{"formula": "Zr₂Zn", "sg": "I4/mcm", "xc": "DFT (r2SCAN)", "CIELAB lightness L*": 82, "CIE 1976 a* coordinate": -1, "CIELAB b*": 2, "chroma C*": 2}